Ga₃Sb₃Sc₁₀ (P-62m), neutral Ga-on-Sb antisite defect, 32-atom cell, μi = μi(pure element) by r2SCAN+SOC (remark: doubtful: it includes the strain energy of another functional's geometry) -> energy of formation 0.90 eV
AgCsMgSe₂ (C2/m), neutral Se vacancy, 30-atom cell, μi = μi(pure element) by GGA-PBEsol -> energy of formation 2.61 eV
CdZn5S4Se2 (Pm), neutral S-on-Se antisite (site 1 of 2), 24-atom cell, from the pure elements by HSE06 (remark: doubtful: it includes the strain energy of another functional's geometry) -> energy of formation -0.10 eV
As₃In₄P (Pmn2₁), neutral As vacancy (site 1 of 3), 32-atom cell, μi = μi(pure element) by GGA-PBEsol (remark: doubtful) -> energy of formation 2.17 eV
BaAgGa6 (P4/mmm), neutral N interstitial, 32-atom cell, from the pure elements by r²SCAN -> energy of formation 0.26 eV
MgO₄SiZn (C2/m), neutral Mg vacancy (site 1 of 2), 28-atom cell, μi = μi(pure element) by r2SCAN+D3(BJ) -> energy of formation 9.03 eV
Mg3La3PdAu2 (P31m), neutral Au vacancy, 54-atom cell, from the pure elements by HSE06 (remark: doubtful: it includes the strain energy of another functional's geometry) -> energy of formation 2.13 eV
Al₅As₅GaP (R3), neutral As vacancy (site 3 of 3), 24-atom cell, μi = μi(pure element) by HSE06 (remark: doubtful: it includes the strain energy of another functional's geometry) -> energy of formation 4.59 eV
CoGaNiSc (F-43m), neutral Sc-on-Ga antisite defect, 32-atom cell, μi = μi(pure element) by HSE06 (remark: doubtful: it includes the strain energy of another functional's geometry) -> energy of formation 1.18 eV
Pd₂SSeTe₂ (P2₁), neutral S vacancy, 24-atom cell, μi = μi(pure element) by rev-vdW-DF2 (remark: doubtful: it includes the strain energy of another functional's geometry) -> energy of formation 1.80 eV
GeLi₂O₄Zn (Pmn2₁), neutral Li vacancy, 32-atom cell, μi = μi(pure element) by r²SCAN -> energy of formation 5.79 eV
GaIn₃STe₃ (Cm), neutral S vacancy, 32-atom cell, μi = μi(pure element) by r²SCAN -> energy of formation 2.22 eV